At the r2SCAN+rVV10 level, CoRh2IrZr4 (Pm) shows a density of states within about 0.4 eV of the Fermi level of 0.608 states/eV per atom and an energy of mixing from Zr4Rh3Co and Zr4Ir3Co in the Pm structure of -5.481 meV/atom. According to r²SCAN, the (100) surface of SrAc2S2H4 (I4/mmm) (6.2 Å film) has a surface energy of 1.00 J/m². At the HSE06 level, a neutral native Ga interstitial in GaMg2Ge (P21/m) (32-atom cell, from the pure elements) (remark: doubtful: it includes the strain energy of another functional's geometry) shows a formation energy of 1.50 eV. According to r²SCAN, Nb2TiMgO8 (C2) has a calculated widest gap near the Fermi level of 3.033 eV and a calculated gap between filled and empty levels of 3.033 eV.